First-principles data

[r²SCAN+rVV10] ordered Sn0.1Ge0.3Si0.6 (space group Imm2), (100)-plane biaxial strain: +3%: energy relative to the unstrained cell = 22.72 meV/atom, mean in-plane stress, positive in tension = 5.274 GPa